First-principles data

According to PBEsol+D3, a (001) slab of monoclinic AgCuO2 (P21/c) (d_slab = 9.6 Å) has a calculated band gap of 0.0 eV.